Calculated properties

## Ru-site La in amorphous Ru50Zr50, site-averaged
r²SCAN results
remark: not checked against measurements; a learned potential made the glass; some hops end in hardly any well; only 1 site gave a value; sites were chosen for an easy hop of the host's atom
Em (hop into adjacent Ru vacancy): 0.28 eV